Computed values

Within r2SCAN, polar orthorhombic (Pca21) HfO2 with Ca on 3.12% of the cation sites and compensating vacancies on 1.56% of the O sites ((111) film at +1% biaxial strain, one quasi-random Hf31CaO63 cell, single domain, axis 1 the long one and 3 along the polarization as counted from fluorite) (remark: not checked against measurements) is found to have an effective thin-film piezoelectric coefficient d33,f (substrate-clamped, along the surface normal) of -1.65 pm/V.
Within r²SCAN+rVV10, wurtzite GaN with Y on 8.33% of the cation sites ((0001) film at +2% biaxial strain, one quasi-random Ga44Y4N48 cell, uniform polarization reversal through the layered hexagonal structure) (remark: this method missed its lab check; real films switch at far lower fields) is found to have an intrinsic E_c from the steepest slope of the path (forward) of 34.4 MV/cm and an intrinsic E_c from the steepest slope of the path (backward) of 34.4 MV/cm.
The reaction Ge-O + HF → Ge-F + H-O of one molecule with one Ge-O bond in a-GeO2 (one scissile bond of 1.73 Å selected for a low-lying transition state, with 4 O around the target Ge and 2 Ge around the leaving O, whose other bond is at 130° to it) was studied in PBE0-D3(BJ) on r²SCAN+rVV10 geometries (remark: a learned potential made the glass), where its calculated Γ-point band gap of the cell before the molecule is introduced equals 6.01 eV and its calculated supercell band gap at Γ with the unreacted molecule nearby equals 5.99 eV.
Si–C bond cleavage in the low-k organosilicate cluster model SiF3–CH3 by F⁻ with NH4⁺ in aqueous solution (1 M pre-complexed etchant, +3 explicit H2O, associative route) was studied in ωB97M-V/C-PCM//B3LYP-D4 (remark: this method missed its lab check), where its activation free energy at 25 °C (largest rise from the reactants or any earlier minimum) equals 127.4 kJ/mol and its log10 of the Eyring rate constant per bond (s⁻¹) at 25 °C and 1 M preassociated etchant equals -9.5.
the formation of the AlH⁺/NH2⁻ ion pair in electron collisions with free AlH(NH2) molecules was studied in PBE0-D3(BJ)//ωB97X-D3(BJ) (remark: not checked against measurements), where its 0 K thermochemical threshold energy equals 10.71 eV.
Within r²SCAN+rVV10, the reaction [C4H9S]* + MoCl5 → Cl* + [C4H9S]MoCl4 at a full inhibitor layer of butanethiol (bound by BuSH → C4H9S* + ½ H2; 6.1 per nm²), less one molecule per cell, on pristine Cu(111) (1.48 nm² surface unit cell) is found to have a Bader charge on the reacting Cu atom in the transition state of 0.14 e, a Bader charge on the reacting S atom in the transition state of -0.47 e, a Bader charge on the reacting Mo atom in the transition state of 1.68 e and a Bader charge on the reacting Cl atom in the transition state of -0.60 e.
Within HSE06 on r²SCAN+rVV10 geometries, wurtzite Al0.67Sc0.33N containing 16.7 at.% gallium relative to total cations ((0001) film biaxially strained by +1%, one Al24Sc16Ga8N48 SQS, P reversal in 48 f.u., lowest path found, path unconstrained) is found to have a calculated energy gap (at the transition state) of 4.0 eV.
gas-phase ligand exchange between GaF3 and Al(CH3)2Cl to form GaClF2 and Al(CH3)2F was studied in PW6B95-D3(BJ)//ωB97X-D3(BJ) (remark: not checked against measurements), where its enthalpy change of the reaction at 298 K equals -58.3 kJ/mol.
Mo(CO)6 adsorbed on a full inhibitor layer of acetylacetone (enol) (bound by Hacac + OH* → C5H7O2* + H2O; 3.6 per nm²) on a-Al2O3 with a surface OH coverage of 7.2 per nm² (1.11 nm² supercell, gas pressure 10 Pa) was studied in transition-state theory on rev-vdW-DF2//r²SCAN+rVV10 (remark: not checked against measurements; one patch of a glass that a learned potential made; the slab has a lower form; with estimated vibrations), where its log10 of the equilibrium fractional coverage of the molecular (non-dissociated) precursor state at 250 °C, ignoring its reactions equals -9.9.
Within PBEsol, the band of the Si-O stretch of OH bonded to Si (mixed with the motion of the slab's own bonds; one mode per cell) at the reacting site before the step O-H* + SiMe3(OEt) → O-SiMe3* + EtOH on OH-terminated amorphous SiO2 (4.1 OH nm⁻²) (1.5 nm² supercell) (remark: one small patch, and a learned potential made the glass) is found to have a ⟨d⟩ of the stretching bonds of 1.646 Å.
the reaction MoCp(CO)2(NO)* → Mo(CO)2(NO)* + (Cp)* on Mo(321) precovered with 1.8 (Cp) per nm² (1.67 nm² cell) was studied in harmonic transition-state theory on RPBE//rev-vdW-DF2 (remark: an adsorbed state may be short-lived; the barrier may be far too high, as the path may not begin at the reactant's lowest pose; may be too fast, as any rise to the separated fragments isn't counted), where its base-10 logarithm of the forward reaction rate constant in s⁻¹ at 200 °C equals -8.4, its base-10 logarithm of the forward reaction rate constant in s⁻¹ at 300 °C equals -4.5 and its base-10 logarithm of the forward reaction rate constant in s⁻¹ at 400 °C equals -1.8.
An O atom (bonded to 3 In and 1 Ga; to 4 In without the defect; 2.51 Å from the defect) at interstitial H (charge -1; as a hydroxyl; nearest metals In at 2.5 Å, In at 2.7 Å, Zn at 2.7 Å, In at 2.8 Å and Ga at 3.0 Å) in amorphous In-Ga-Zn oxide (In:Ga:Zn = 2:1:1) was studied in r2SCAN (remark: not checked against measurements; a learned potential made the glass; metals trap two of the electrons, and in HSE06 such forms are almost never as stable as charge +1; includes a lasting rearrangement of the glass; without the cell's charged background, about 0.2 eV higher per unit of positive charge; with the core hole its sign may differ), where its O 1s XPS binding energy shift (initial-state approximation) referenced to the mean of all O sites in the defect-free film equals -0.16 eV and its O 1s binding energy shift in the initial-state approximation, relative to the same atom without the defect equals -0.18 eV.
Cu at the Σ9 (221)[1-10] symmetric tilt boundary in face-centred cubic Al (solute coverage of 1.04 nm⁻²) was studied in PBEsol (remark: the same calculation in r2SCAN missed its lab check), where its segregation energy at the most stable site, relative to the most stable site in bulk Al (negative = bound) equals -0.40 eV.
Within ωB97M-V//r²SCAN+rVV10, atomic S adsorbed on clean Ge(100)-p(2×2) with buckled dimers (0.78/nm² coverage) (remark: the same calculation in r2SCAN+rVV10 missed its lab check) is found to have an adsorption energy (negative if bound) of -3.91 eV.
Within optB88-vdW//rev-vdW-DF2, the reaction Mo(N(CH3)2)4* → Mo(CH3NCH2)(N(CH3)2)3* + H* on Si-terminated tetragonal MoSi2(112) precovered with 15.7 Si per nm² (1.65 nm² surface supercell) (remark: the same calculation in rev-vdW-DF2 missed its lab check on clean surfaces' barriers; the surface itself rearranges; the layer rearranges into a lower form than its reference; an adsorbed state may be short-lived; the barrier may be too high, as the path starts above the reactants' lowest state; the search may have missed a lower arrangement of the layer; the layer is metastable) is found to have an activation energy from the adsorbed reactant of 1.54 eV.
Within LAK on r²SCAN geometries, an In atom (bonded to 6 O; to 5 O without the defect; 2.80 Å from the defect) at interstitial H (charge -1; as a hydroxyl; nearest metals Zn at 2.4 Å, Zn at 2.7 Å, In at 2.7 Å, In at 2.7 Å and In at 2.8 Å) in In-Ga-Zn oxide (amorphous, 1:3:6 metal atomic ratio) (remark: such values missed their lab check, which had only other elements; a learned potential made the glass; metals trap two of the electrons, and in HSE06 such forms are almost never as stable as charge +1; includes a lasting rearrangement of the glass) is found to have an indium-115 quadrupolar coupling C_Q of -149 MHz.
Within ωB97M-V//ωB97X-D3(BJ), the gas-phase dissociative electron attachment e⁻ + Ru(CO)2(PMe3) → Ru(CO)2⁻ + PMe3 (remark: not checked against measurements) is found to have a 0 K thermochemical threshold energy of 0.65 eV.
Within r²SCAN+rVV10, a freestanding HfO2 membrane with (111) faces and 5 cation layers, derived from the monoclinic P21/c polymorph (3 NH3 adsorbed on each surface per 49 Å² cell) (remark: not checked against measurements) is found to have an average nearest-neighbour bond length in cation plane 1 counted inwards from the surface (mean of upper and lower faces) of 2.131 Å, an average nearest-neighbour bond length in cation plane 2 counted inwards from the surface (mean of upper and lower faces) of 2.123 Å and an average nearest-neighbour bond length in cation plane 3 counted inwards from the surface (mean of upper and lower faces) of 2.124 Å.
the gas-phase reaction [ZnMeEt]2 → 2 ZnMeEt was studied in CCSD(T)//PBE0-D3(BJ) (remark: not checked against measurements; the dimer is a loose pair), where its dissociation enthalpy at 298 K equals 25.4 kJ/mol.
the reaction AlH(MeCp)* → AlH* + (MeCp)* on Al/Sc-terminated Al3Sc(111) was studied in r²SCAN+rVV10//rev-vdW-DF2 (remark: this method puts whole depositions too far uphill), where its reaction energy E_rxn, non-interacting separate adsorbates equals -0.31 eV.
Within transition-state theory on r²SCAN+rVV10 (no better than guessing on published processes), the initial uptake of bis(tert-butylimido)bis(dimethylamido)molybdenum after the inhibitor acetic acid (100 Pa; a layer with a one-molecule gap in each cell wherever it stays) on TiN(100) (bare) versus OH-terminated a-SiO2 at 4.1 per nm² (at 10 Pa precursor) (remark: this method missed its lab check on sticking probabilities; first steps on ideal surfaces, not a film's selectivity; one patch of a glass that a learned potential made; the limits are for a further step that takes 1 s or no time; the slab has a lower form; this approach missed its lab check on selectivity; uptake on SiO2 is rough; uptake on TiN(100) may be too low) is found to have a lower limit of lg(r_TiN(100)/r_SiO2) at 250 °C of -22.0 and a log10 of the TiN(100)/SiO2 uptake rate ratio, upper limit, at 250 °C of -20.9.
Within a mean-field microkinetic model on rev-vdW-DF2 (worse than guessing on published processes), the Ru(acac)2(CO)2/O3 thermal ALD process for Ru on Ru(0001) (doses: 10 Pa for 2 s then 100 Pa for 10 s, with 5 s purges, acac: acetylacetonate) (remark: this model missed its lab check; the model has no sink for the precursor's carbon, so any that stays limits growth; no sign that the precursor is stable; rests on which adsorbates are assumed to crowd each other; the precursor may go on decomposing, so the real window may end far lower; the film may be impure) is found to have a maximum deposition temperature within the ALD window, scanned from 50 to 400 °C of 400 °C.
the first transition state in the aqueous oxidation of the Si-H bond of Si(OH)-H on an edge of a ten-atom cage cut from silicon and capped with H, as on a (100) face (a cluster model of silicon) by H2O2 (3 further explicit waters, etchant at 1 mol/L, multistep oxidation; at this point: Si-O forms and H transfer) was studied in B3LYP-D4/C-PCM, where its Si–H distance to the leaving group equals 1.536 Å, its imaginary-mode frequency ν_i (magnitude) equals 350 cm-1, its r(Si–O, forming) equals 2.007 Å and its angle of the bond being formed to the leaving-group bond equals 173 degrees.
Within ωB97M-V//ωB97X-D3(BJ), the gas-phase dissociation SnH2Cl⁺ → SnH2⁺ (as loosely held pieces) + Cl (remark: not checked against measurements) is found to have an energy change on dissociation at 0 K of 2.75 eV.
Within optB88-vdW//rev-vdW-DF2, the reaction Mo((CH3)3CN)2(N(CH3)2)2* → Mo((CH3)3CN)2(N(CH3)2)* + N(CH3)2* on Mo/N-terminated β-Mo2N(001) (remark: the same calculation in rev-vdW-DF2 missed its lab check; the program warned about an electronic state) is found to have an activation energy from the adsorbed reactant of 0.78 eV and an E_a,app (from the gas-phase reactant) of -4.80 eV.
Within HSE06 on r²SCAN geometries, an O atom (bonded to 4 Zn; 3.13 Å from the defect) at an O vacancy (charge +2; the missing O was bonded to 2 In and 2 Zn; nearest metals Zn at 2.3 Å, In at 2.6 Å, Zn at 2.8 Å, In at 2.8 Å and Ga at 3.1 Å) in In-Ga-Zn oxide (amorphous, 5:1:3 metal atomic ratio) (remark: such values missed their lab check; a learned potential made the glass; includes a lasting rearrangement of the glass) is found to have an electric quadrupole coupling constant C_Q of the O-17 nucleus of 1.91 MHz.
a freestanding (111)-oriented ZrO2 thin film 5 cation layers thick, cut from the ferroelectric orthorhombic Pca2_1 phase (polar axis along c, 2 O replaced by NH on each surface per 46 Å² cell) was studied in LDA on r²SCAN+rVV10 geometries (remark: not checked against measurements; includes the effect of the field from its faces' net charge), where its surface excess energy per unit area, averaged over the top and bottom surfaces and referenced to the crystal and free NH3 and H2O at 0 K equals 2.171 J/m2, its ΔE vs. bulk m-phase (P21/c) and free NH3 and H2O at 0 K equals 660.2 meV per cation and its formation energy per NH replacing one O of the pristine slab, using NH3 and producing H2O (negative if favorable) equals 0.910 eV.
the gas-phase dissociative electron attachment e⁻ + HfF4(SMe2) → HfF4⁻ + Me2S was studied in B2GP-PLYP-D3(BJ)//ωB97X-D3(BJ) (remark: not checked against measurements), where its 0 K thermochemical threshold energy equals 0.45 eV.
Within HSE06 on r²SCAN geometries, a Ga atom (bonded to 5 O; 3.48 Å from the defect) at an O vacancy holding one H (charge +1; as H on metal; the missing O was bonded to 3 Ga; nearest metals Ga at 1.7 Å, Ga at 1.9 Å, Ga at 2.5 Å, Ga at 3.1 Å and Ga at 3.5 Å) in amorphous Ga2O3 (remark: such values missed their lab check; a learned potential made the glass) is found to have a gallium-71 quadrupolar coupling C_Q of -15.2 MHz.
the reaction Co(Me-amd)* → Co* + Me-amd* on Al/Co-terminated CoAl(110) (Me-amd: N,N'-dimethylacetamidinate) was studied in optB88-vdW//rev-vdW-DF2 (remark: the same calculation in rev-vdW-DF2 missed its lab check; the program warned about an electronic state), where its activation energy from the adsorbed reactant equals 0.18 eV.
An O atom (in H2O4Ru; bonded to Ru, and to 2 Si of the surface; one of 2 alike) of reacted RuO4 (split into Ru (on Si), 2 × OH (with H from the slab, on Si) and 2 × O (on Si)) on Si(111):H with a single H on every topmost Si atom (adsorption density 0.87 nm⁻²) was studied in r²SCAN ΔSCF on r²SCAN+rVV10 geometries (remark: its lab check passed, but had no case like this; other products may be lower; less sure, as electrons probably drifted into a level that the hole pulls down), where its O 1s BE (vs. E_vac of the adsorbate-free surface, one-point calibration to experiment) equals 536.30 eV.
Within RPBE, substitutional Ru on the Al site (Ru_Al) in Ni2Al3 (P-3m1, #164) (Al site with multiplicity 1 and Wyckoff letter a) (remark: not checked against measurements; it's magnetic in only some functionals) is found to have an E_f − E_f,min for Ru sites, Ni-rich limit bounded by zero native defect formation energy of 3.04 eV, an E_f − E_f,min for Ru sites, Al-rich limit bounded by zero native defect formation energy of 3.88 eV and a ΔE_f relative to the most stable Ru site (midpoint chemical potentials) of 3.34 eV.